Simulation summary

GaPd<sub>3</sub>La<sub>4</sub>(011) slab (space group Pmm2, No. 25), top layer La, then Pd, Pd, La and La by r2SCAN → work function Φ 3.19 eV
Y<sub>3</sub>La<sub>2</sub>Si<sub>4</sub>(010) slab (space group P2<sub>1</sub>/c, No. 14), top layer LaY, then Si by r2SCAN → work function Φ 2.60 eV
Cr<sub>3</sub>Sr<sub>2</sub>As<sub>2</sub>O<sub>2</sub>(118) slab (space group I4/mmm, No. 139), top layer half a layer of Cr, then Sr by r2SCAN → work function Φ 3.21 eV
IrNiTi<sub>2</sub>(110) slab (space group Fm-3m, No. 225), top layer IrNiTi2, then IrNiTi2 by r2SCAN → work function Φ 4.12 eV